Calculated properties

Within DFT-r2SCAN, a neutral Nb vacancy (site 1 of 2) in Nb2WMoSi8 (Cmm2) (36-atom cell) is found to have a DOS near EF (about ±0.4 eV) of 0.293 states/eV per atom.